MACE-MPA-0 (machine-learned potential) run on tetragonal hafnium titanium silicide HfTiSi (space group #129) finished: second-order elastic constant C44 = 93.87 GPa, Poisson's ratio (Voigt–Reuss–Hill average) = 0.299
HSE run on tetragonal La-Pd-Sn compound La2PdSn (space group #123) (remark: doubtful: it includes the strain energy of another functional's geometry) finished: formation energy referenced to the Pm-3m phases of Pd3Sn and La3Sn = -196.6 meV atom⁻¹
GGA-PBEsol run on tetragonal In5P4Sb (space group #119), -2% equibiaxial strain in (001) finished: calculated band gap = 0.00 eV
PET-OMAD-S (machine-learned potential) run on orthorhombic Nb-Pt compound Nb4Pt (space group #69) finished: K0 = 176 GPa